5H-BaCrO3 [P-3m1] / DFT-PBEsol (remark: not the ground state) / density of states within about 0.4 eV of the Fermi energy: 0.475 states/eV per atom / spin polarisation near the Fermi level: 82.80 % / max. atomic spin moment m_s: 1.792 Bohr magnetons
PbSiAs2 [I-42d] / hybrid DFT (HSE06) (remark: doubtful: it includes the strain energy of another functional's geometry) / heat of formation: 0.01 eV atom⁻¹